With HSE06, we obtain for Al$_{2}$HfTi$_{2}$Zn$_{2}$ in C2/m, no. 12 a V/N of 16.5 Å³ per atom. Calculations on potassium bifluoride in R$\bar{3}$m, no. 166 with LC-ωPBE yield a calculated electronic band gap of 14.22 eV. With r2SCAN, we obtain for CrMn$_{2}$O$_{6}$Zn in R3, no. 146 (biaxially strained by +0.75% in the (0001) plane) an out-of-plane strain normal to (0001) of -0.733 %. With PET-OMAD-S (machine-learned potential), we obtain for Al$_{7}$As$_{3}$Bi$_{4}$ in R3m, no. 160 a V/N of 27.8 Å³ per atom. With r2SCAN+D3(BJ), we obtain for C15H7Cl2N4O2 in P21/c (at 0.5 GPa) a harmonic average of the effective mass of holes over crystal directions of 1.046 m_e. Calculations on Ni4Au2Ag3 in C2/m with PBEsol yield a V/N of 13.9 Å³ per atom. With r2SCAN+rVV10, we obtain for VInSbF6 in P3 (spins up-up-down) a calculated electronic band gap of 1.40 eV. Calculations on BaCdClP in R3m, no. 160 with r2SCANh yield a calculated electronic band gap of 2.11 eV. With PBEsol+SOC, we obtain for CaGe$_{2}$PdRu in I$\bar{4}$m2, no. 119 a density of states N(E) averaged over approximately E$_{F}$ ± 0.2 eV of 0.359 states/eV per atom. Calculations on Li2TlGaSe4 in I-42m (+1.5% shear strain between [001] and [110]) with HSE06 yield an average nearest-neighbor distance of 2.476 angstrom, a minimum first-shell distance around Ga of 2.417 angstrom and a maximum first-shell Ga–neighbour separation r$_{max}$ of 2.422 angstrom. With SevenNet-l3i5 (machine-learned potential), we obtain for Fe$_{4}$Ir$_{3}$Ni in I4/mmm, no. 139 (remark: not the ground state; doubtful: it relaxed to a cell whose proportions differ from the given one's by over 8%) an incompressibility of 154 GPa. With r2SCAN+rVV10, we obtain for SnGeSi2O8 in P3 a calculated electronic band gap of 4.06 eV. Calculations on AlGe$_{3}$Ni$_{4}$Y$_{2}$ in P$\bar{4}$m2, no. 115 with SevenNet-0 (machine-learned potential) yield a Voigt–Reuss–Hill shear modulus of 30.17 GPa, an E$_{VRH}$ of 83.25 GPa, a C11 of 150.0 GPa, a C12 of 85.12 GPa, a C13 of 105.2 GPa and a C33 of 150.2 GPa. With HSE06+D3, we obtain for C2H6Zn in P21/c (at 8 GPa) a calculated smallest direct gap of 5.658 eV. Calculations on AlCu$_{2}$GaY in I4mm, no. 107 (20 GPa) with PBEsol yield a density of states N(E) averaged over approximately E$_{F}$ ± 0.2 eV of 0.490 states/eV per atom. With r2SCAN, we obtain for CdO$_{6}$Sr$_{2}$U in Fm$\bar{3}$m, no. 225 (remark: without LO-TO splitting) a highest phonon wavenumber at q = 0 (without LO–TO splitting) of 803 cm-1. Calculations on PdSi2 in Fm-3m with PBEsol yield a density of states N(E) averaged over approximately E$_{F}$ ± 0.2 eV of 0.307 states/eV per atom, a mean Fermi speed of 7.869 10⁵ m/s and a total-energy difference E − E_C2/m of -7.14 meV/atom. With PBEsol, we obtain for Ga$_{3}$Rh$_{4}$Sc in R$\bar{3}$m, no. 166 a density of states N(E) averaged over approximately E$_{F}$ ± 0.2 eV of 0.304 states/eV per atom, a Voigt–Reuss–Hill shear modulus of 79.99 GPa, an E$_{VRH}$ of 211.5 GPa, a C11 of 307.8 GPa, a C12 of 149.8 GPa and a C13 of 132.8 GPa. Calculations on As$_{4}$CaLi$_{2}$Zr in P4mm, no. 99 (biaxially strained by -0.75% in the (110) plane) with LAK yield a density of states N(E) averaged over approximately E$_{F}$ ± 0.2 eV of 0.315 states/eV per atom, a strain energy of 0.747 meV/atom and a mean in-plane stress σ$_{∥}$ (positive = tensile) of -0.875 GPa. Calculations on AlBGa$_{3}$Sb$_{5}$ in R3m, no. 160 with PET-OMat-S (machine-learned potential) yield a Voigt–Reuss–Hill shear modulus of 29.81 GPa, an E$_{VRH}$ of 74.86 GPa, a C11 of 91.48 GPa, a C12 of 30.55 GPa, a C13 of 26.89 GPa and a C33 of 108.6 GPa. With PBEsol, we obtain for LaO$_{4}$Y$_{2}$ in Cmcm, no. 63 a density of states N(E) averaged over approximately E$_{F}$ ± 0.4 eV of 0.240 states/eV per atom, a Voigt–Reuss–Hill shear modulus of 73.69 GPa, an E$_{VRH}$ of 190.3 GPa, a VRH Poisson's ratio of 0.291, a polycrystalline longitudinal sound velocity of 6.327 km s⁻¹ and a S-wave velocity of the polycrystalline material of 3.435 km s⁻¹. With r2SCAN, we obtain for CrO$_{6}$Te in P4/mmm, no. 123 a calculated electronic band gap of 0.00 eV. With r2SCAN+D3(BJ), we obtain for Zr3SSe3Te2 in P3m1 (+2.4% biaxial strain in the (0001) plane, other dimensions held) an average nearest-neighbor distance of 2.726 angstrom, a minimum first-shell distance around S of 2.604 angstrom and a maximum first-shell S–neighbour separation r$_{max}$ of 2.604 angstrom. With WC, we obtain for BiC$_{3}$LuN$_{6}$ in R3, no. 146 (biaxially strained by +2% in the (0001) plane) a calculated smallest direct gap of 3.001 eV. With TM, we obtain for CeIn$_{5}$Re in P4/mmm, no. 123 a net magnetization of 0.14 Bohr magnetons per atom. Calculations on Ag$_{2}$AuNi$_{3}$Pd$_{3}$Sn$_{6}$ in R3, no. 146 (biaxially strained by +1% in the (10$\bar{1}$0) plane) with r2SCAN yield a lattice constant c of 16.65 angstrom, a ρ of 9.822 g cm⁻³, an average nearest-neighbor distance of 2.664 angstrom, a minimum first-shell distance around Ag of 2.746 angstrom, a maximum first-shell Ag–neighbour separation r$_{max}$ of 3.037 angstrom and an out-of-plane strain normal to (10$\bar{1}$0) of -1.001 %. Calculations on O$_{6}$Sr$_{2}$TiZr in P4/mmm, no. 123 (using the Ca$_{2}$ZrTiO$_{6}$ cell parameters) with AM05+U (remark: doubtful) yield a harmonic average of the effective mass of holes over crystal directions of 1.237 m_e. Calculations on As$_{2}$Cu$_{2}$O$_{4}$Te$_{2}$Y in I4/mmm, no. 139 with r2SCAN+D3(BJ) yield a density of states N(E) averaged over approximately E$_{F}$ ± 0.4 eV of 0.181 states/eV per atom. With SevenNet-0 (machine-learned potential), we obtain for WTaSi4C6 in P3m1 a Voigt–Reuss–Hill shear modulus of 80.60 GPa, an E$_{VRH}$ of 214.2 GPa, a C11 of 311.2 GPa, a C12 of 133.3 GPa, a C13 of 153.4 GPa and a C33 of 392.7 GPa. With HLE17, we obtain for AgPt$_{5}$ in P4/mmm, no. 123 (biaxially strained by +1.6% in the (100) plane) a density of states N(E) averaged over approximately E$_{F}$ ± 0.2 eV of 1.419 states/eV per atom. With HSE06, we obtain for Cu2CoCrO4 in P-3m1 (spins parallel) a calculated electronic band gap of 2.48 eV. Calculations on Ba$_{4}$Br$_{10}$Ge in I4/m, no. 87 with GAM yield a V/N of 38.5 Å³ per atom.